[r2SCAN+SOC] SrPd4Si2 in P42/mnm, (001) surface, 5.6 Å film: calculated band gap = 0.00 eV
[r2SCAN] La3InSn3 in C2/m: calculated band gap = 0.00 eV
[PBEsol] Nb2WSi2 in P4/mbm: calculated band gap = 0.00 eV
[HSE06] KTaO3 in C2/c: calculated band gap = 5.03 eV [measured: KTaO3 (perovskite, Pm-3m): band gap = 3.5 eV]
[HISS] BaAl2S4, film, in (100) orientation,, about 8 Å thick (on the ordered crystal's own axes): calculated band gap = 5.02 eV
[HSE06] Li6Ac2AsP3 in Cm: calculated band gap = 1.20 eV
[HSE06] Pd2Au8Al in C2/m, (100) surface, 6.9 Å film: calculated band gap = 0.00 eV
[HISS] NaCd2InS4 in I-42m: calculated band gap = 2.99 eV
[HISS] SrGa6 in P4/nbm, (101) surface, 7.2 Å film: calculated band gap = 0.00 eV
[WC] WPt3Ni in C2/c, (110) surface, 8.4 Å film: calculated band gap = 0.00 eV
[HSE12] Zn3TeSe2 in I212121: calculated band gap = 1.81 eV
[HSE06] Li2CaI4 in C2/m: calculated band gap = 5.08 eV
[r2SCAN] V2WB6 in P6/mmm: calculated band gap = 0.00 eV
[r2SCAN] VGeO4 in I4_1md, (110) surface, 4.4 Å film: calculated band gap = 0.39 eV
[WC] AuCu3-type YbIn3: calculated band gap = 0.00 eV
[PBEsol+DMFT] Fe6GeGa in P-6m2: calculated band gap = 0.00 eV